Calculated properties

silicon (space group Fd3̄m), cleavage through a sheet of Ga on Si sites in the (111) plane, Γ_Ga = 1.95 nm⁻² (1 per 4 primitive 2D cells), cell charge q = 0, cleaved between atomic planes spaced by 2.36 Å
functional: r²SCAN
remark: not checked against measurements
change in rigid work of separation per Ga atom relative to the pure crystal: -0.56 eV
critical cleavage stress σ_c for rigid separation: 21.1 GPa
relative change in cohesive strength (peak traction) vs. the pure crystal: -5.0 %